Calculated properties

Mg_i in zinc-blende Ge0.5Si0.5 was studied in DD-RSH-CAM, where its shortest Mg–Si bond length, q = +2 equals 2.53 Å.